Computed values

Calculations on Ti₃Co₂NiSi₃ (Amm2, no. 38) (+1.5% strain applied along the [100] axis) with PBEsol yield a unit-cell edge length a of 3.723 Å, a b-axis lattice constant of 10.27 Å, a c-axis lattice parameter of 5.980 Å, a calculated density of 5.872 g/cm^3, a mean nearest-neighbour distance of 2.391 Å and a min. Ti–1NN distance of 2.554 Å.
With PBEsol, we obtain for 2H-GaP (under biaxial strain of +2% in the (101̄0) plane) a lowest ω_opt(Γ) (< 0 if imaginary) of 77.02 cm⁻¹.
With PBEsol, we obtain for ZrSi2CGe2 (P3m1) a V/N of 16.3 Å³/atom.
Calculations on Pb₂Bi₂Se₅ (P3̄m1, no. 164) with LDA (remark: doubtful: the gap is so narrow that the bands may be crossed or inverted) yield a calculated smallest direct gap of 0.112 eV.